Simulation summary

With LDA+SOC, we obtain for Cu2GaMn (F-43m) (remark: doubtful: it includes the strain energy of another functional's geometry) a structural energy difference relative to the Fm-3m form of -1.12 meV atom⁻¹.